Simulation summary

Formula; Space group; System; Functional; Result
CaAu2Si (110) surface; P21/c; -; r2SCAN meta-GGA; work function Φ 3.03 eV
CsLaCdSe3; Cmcm; -; HSE06 hybrid DFT; calculated minimum direct band gap 3.04 eV
ZnInAsSe; R3m; (11-20) surface; band alignment in G0W0 (on r2SCAN's bands); "G0W0 ionization potential 5.82 eV; G0W0 electron affinity 4.66 eV; CBM energy above the H⁺/H₂ redox level at pH 7 (G₀W₀) -0.64 eV; depth of the G₀W₀ valence band maximum below the water oxidation level at pH 7 0.57 eV; lesser of the water reduction and oxidation margins at pH 7 from G_0W_0 band edges of the most stable face -0.64 eV"
Sc4Mg3; I4/mmm; -; r2SCAN+rVV10; bulk modulus B_0 51 GPa
ordered Ta0.75Nb0.25 (110) surface; Fm-3m; -; r2SCAN meta-GGA; r2SCAN energy change on adsorption of H2O without dissociation -0.71 eV
RbNi2In9; P6/mmm; -; r2SCAN+rVV10; "ρ_calc 7.21 g/cc; energy above the lowest-energy combination of other phases 6 meV atom⁻¹; crystal binding energy relative to isolated atoms 3.07 eV atom⁻¹; N(E_F) 0.28 per eV per atom"
Y8WNi8Bi7; F-43m; -; r2SCAN meta-GGA; "ρ_calc 8.73 g/cc; energy above the lowest-energy combination of other phases 176 meV atom⁻¹; crystal binding energy relative to isolated atoms 4.49 eV atom⁻¹"
Er3GaS6 (131) surface; Cmc21; -; r2SCAN meta-GGA; γ_surf 0.70 J m-2
Ba6YO7; R-3; -; r2SCAN+rVV10; "ρ_calc 6.22 g/cc; energy above the lowest-energy combination of other phases 17 meV atom⁻¹; crystal binding energy relative to isolated atoms 5.61 eV atom⁻¹; N(E_F) 0.17 per eV per atom"
ordered Hg0.4Cd0.4Zn0.2Se; I-4m2; -; r2SCAN meta-GGA; volume 27.8 A^3/atom
In3VO6; R-3; -; r2SCAN+U; calculated minimum direct band gap 0.74 eV
Zn3MnFe8O16; P-4m2; -; r2SCAN+U; "highest magnetic moment on any atom 4.01 Bohr magnetons; net magnetization 0.00 T; lowest energy among non-FM spin configurations, referenced to FM -64 meV per magnetic atom"
Sr5Cu2O8; I4/mmm; -; r2SCAN+U; "ρ_calc 5.42 g/cc; energy above the lowest-energy combination of other phases 39 meV atom⁻¹"
spinel ZnGa2O4; Fd-3m; -; HSE06 hybrid DFT; calculated minimum direct band gap 4.61 eV
Mn3Ni9In3Al; Pm-3m; -; r2SCAN meta-GGA; "highest magnetic moment on any atom 3.74 Bohr magnetons; net magnetization 0.87 T; Fermi-level spin polarization magnitude 49 %"
Ca2NiIr3; R-3m; -; r2SCAN meta-GGA; volume 17.0 A^3/atom